| Crystal | Symmetry | Method | Result |
|---|---|---|---|
| ordered Rh2As0.5P0.5 | P4/mmm | r²SCAN | 11 component of the elastic stiffness tensor in Voigt notation 333 GPa; 12 component of the elastic stiffness tensor in Voigt notation 224 GPa; 13 component of the elastic stiffness tensor in Voigt notation 124 GPa; 33 component of the elastic stiffness tensor in Voigt notation 427 GPa; 44 component of the elastic stiffness tensor in Voigt notation 51.1 GPa; 66 component of the elastic stiffness tensor in Voigt notation 160 GPa |
| CsHSeO4 | P21/c | r²SCAN | 46 component of the elastic stiffness tensor in Voigt notation -1.9 GPa |